Simulation summary

At the PBE0-D3(BJ) level, the gas-phase reaction TiEt(NMe2)3 → TiH(NMe2)3 + C2H4 shows an imaginary frequency of the transition state (absolute value) of 177 cm^-1, a transition-state C-H bond length (bond being broken) of 1.898 Å, a transition-state Ti-C bond length (bond being broken) of 2.558 Å and an interatomic distance between titanium and hydrogen in the transition state, for the bond that forms of 1.741 Å.